{"compound": "AgGeF₅", "space_group": "#15", "method": "r²SCAN", "Ag-site Vzz [×10²¹ V/m²]": -1.24, "EFG asymmetry parameter η at the Ag site": 0.56, "Ge-site Vzz [×10²¹ V/m²]": 13.2, "EFG asymmetry parameter η at the Ge site": 0.07, "magnitude of the Ge quadrupole coupling constant [MHz]": 62.8, "max. NQR freq. (Ge) [MHz]": 10.5}
{"compound": "KZnInF6", "space_group": "P-31c", "method": "r²SCAN", "F-site Vzz [×10²¹ V/m²]": -6.43, "EFG asymmetry parameter η at the F site": 0.92}